Calculated properties

HSE06 gives the tetragonal Mg4Zr5(100) surface (space group I4/mmm, tetragonal) (14.1 Å film) a vacuum work function of 3.26 eV.

PBEsol gives the tetragonal Ti5Ru3(110) surface (space group P4/mmm, tetragonal) (4.3 Å film) a vacuum work function of 4.29 eV.

PBEsol gives the tetragonal Ta2WMn(110) surface (space group P4/mmm, tetragonal) (6.6 Å film) a vacuum work function of 4.79 eV.

LDA gives the hexagonal MgZnIn(11-20) surface (space group P-6m2, hexagonal) (6.9 Å film) a vacuum work function of 4.25 eV.

HSE06 gives the tetragonal LaCoBN(100) surface (space group P4/nmm, tetragonal) (12.9 Å film) a vacuum work function of 2.82 eV.

PBEsol predicts that the cubic IrSn2(311) surface (space group Fm-3m, cubic) (5.7 Å film) has a vacuum work function of 4.54 eV.

r2SCAN gives a (001)-oriented slab of CuSn2 (about 12 Å thick) a vacuum work function of 4.55 eV.

r²SCAN+rVV10 gives the hexagonal Sr2RuGa3(10-10) surface (space group P63/mmc, hexagonal) (5.0 Å film) a vacuum work function of 2.35 eV.

PBEsol predicts that the C14 MgIr2(10-10) surface (8.9 Å film) has a vacuum work function of 4.20 eV.

r2SCAN predicts that the tetragonal Ca5Mg4Y(101) surface (space group P4/mmm, tetragonal) (15.2 Å film) has a vacuum work function of 3.08 eV.

r²SCAN+D3(BJ) predicts that the (10-10) surface of Y3PdZn3Ge2 (space group P-62m) (11.8 Å film) has a vacuum work function of 3.01 eV.

r2SCAN gives the tetragonal Sc2CoSi2(100) surface (space group P4/mbm, tetragonal) (15.2 Å film) a vacuum work function of 3.48 eV.

PBEsol predicts that the (001) surface of LaPb (space group I41/amd) (16.6 Å film) has a vacuum work function of 2.98 eV.

r2SCAN gives the tetragonal TiRu2Al(110) surface (space group P4/mmm, tetragonal) (8.5 Å film) a vacuum work function of 4.58 eV.

r²SCAN+rVV10 gives a Si dopant on a Ga site (next to 1 In, 1 S and 2 Se) in a sheet of InGa3Se3S (1 in 12) (remark: doubtful) a vacuum work function of 3.91 eV.

r²SCAN+SOC predicts that the tetragonal PdTl2(101) surface (space group I4/mcm, tetragonal) (8.7 Å film) has a vacuum work function of 3.98 eV.

HSEsol predicts that the (001) surface of ZrGe (space group Pnma) (5.4 Å film) has a vacuum work function of 4.10 eV.

HSE06 gives the tetragonal PtGaAl4(110) surface (space group I41/amd, tetragonal) (6.3 Å film) a vacuum work function of 4.64 eV.

r²SCAN+D4 gives the (001) surface of Au5Ag6Zn (space group Immm) (18.1 Å film) a vacuum work function of 4.55 eV.

HSE06 gives the hexagonal Mg3Sc3Pd2Au(10-10) surface (space group P-62m, hexagonal) (12.4 Å film) a vacuum work function of 3.49 eV.

optPBE-vdW predicts that a 2D sheet of monoclinic HfVS2Se2 (space group Cm, monoclinic) (1 layer) (remark: doubtful) has a vacuum work function of 5.83 eV.

HSEsol predicts that the hexagonal ScAuSn(10-10) surface (space group P63mc, hexagonal) (15.7 Å film) has a vacuum work function of 4.69 eV.

r²SCAN+SOC gives the orthorhombic Y2GaTe(001) surface (space group Cmcm, orthorhombic) (4.1 Å film) a vacuum work function of 2.88 eV.

LDA predicts that the hexagonal Y3Ni2CuAl3(10-10) surface (space group P-62m, hexagonal) (18.1 Å film) has a vacuum work function of 3.25 eV.

HISS predicts that the triclinic Ni2Cu13(010) surface (space group P-1, triclinic) (10.7 Å film) has a vacuum work function of 4.46 eV.

PBEsol predicts that the (001) surface of tetragonal YC2 (space group I4/mmm) (9.2 Å film) has a vacuum work function of 4.50 eV.

r²SCAN+SOC gives the tetragonal Mg2Pt(101) surface (space group I4/mcm, tetragonal) (10.5 Å film) a vacuum work function of 3.84 eV.

HSE06 gives the (100) surface of Nb2WMo6 (space group C2/m) (12.1 Å film) a vacuum work function of 3.85 eV.

HSE06 predicts that a (100)-oriented slab of CaPt2Ga2 (about 8 Å thick (on the ordered crystal's own axes), with Eu for the outermost Ca) has a vacuum work function of 3.73 eV.

r²SCAN+SOC gives the rhombohedral BaSrMgPd(11-20) surface (space group R3m, rhombohedral) (4.6 Å film) a vacuum work function of 2.47 eV.

HISS gives the tetragonal ZrNi5Al4(110) surface (space group P4/mmm, tetragonal) (8.2 Å film) a vacuum work function of 4.41 eV.

SOGGA predicts that a (10-10) film of MgY3N (about 8 Å thick ({211} on the underlying cubic axes)) has a vacuum work function of 2.87 eV.